DFT results

Q: What does LAK on r²SCAN geometries give for an In atom (bonded to 5 O; 3.45 Å from the defect) at interstitial H (charge -1; as H on metal; nearest metals Ga at 1.6 Å, Zn at 3.1 Å, Zn at 3.2 Å, Ga at 3.2 Å and Zn at 3.3 Å) in a-InGaZnO$_4$ (low density, 5.24 g/cc) (remark: such values missed their lab check, which had only other elements; a learned potential made the glass; usually not the lowest form at this charge)?
A: The quadrupole coupling constant C_Q of ¹¹⁵In is 236 MHz.